First-principles data

triclinic RbBr₃ in P1̄, #2, cell parameters taken from KBr₃ | r²SCAN (remark: without LO-TO splitting) | highest optical phonon frequency at Γ 165 1/cm
rhombohedral Mg₄ZnS₅ in R3m, #160 | PET-MAD-S 1.6 (machine-learned potential) | C44 19.02 GPa | Hill-averaged Poisson ratio 0.334 | longitudinal sound speed in the polycrystalline material 6.126 km/s | isotropic aggregate VS 3.059 km/s | θD from elastic constants 364.5 K